Calculated properties

1. amorphous InGaZnO4 (cooled at 3 K/ps), O atom (bonded to 2 In and 1 Zn; 2.64 Å from the defect) at interstitial H (charge -1; as H on metal; nearest metals Ga at 1.6 Å, Zn at 2.0 Å, Ga at 2.7 Å, Ga at 2.8 Å and Zn at 3.0 Å): HSE06 on r²SCAN geometries (remark: such values missed their lab check; a learned potential made the glass; usually not the lowest form at this charge) quadrupole coupling C_Q of ¹⁷O 4.58 MHz